[r2SCAN] (20-3)-oriented monoclinic Sr4Ag2O5 surface in C2/m: surface energy σ = 0.64 J/m2
[r2SCAN] (100)-oriented monoclinic TaI3Br surface in C2/m: surface energy σ = 0.04 J/m2
[r2SCAN+rVV10] Bi3Mn2SbS8 in Cm, (001) surface: surface energy σ = 0.27 J/m2
[r2SCAN] (001)-oriented tetragonal NiPb surface in P4/nmm: surface energy σ = 0.20 J/m2
[PBEsol] CsY4Ge5 in Cmcm, (010) surface: surface energy σ = 0.05 J/m2
[r2SCAN] (112)-oriented orthorhombic Tb3Cu3AlSi2 surface in Cmc21: surface energy σ = 1.48 J/m2
[r2SCAN] (111)-oriented triclinic Na3SbO surface in P1: surface energy σ = 0.35 J/m2
[r2SCAN+rVV10] BaMgI4 in I41/a, (110) surface: surface energy σ = 0.28 J/m2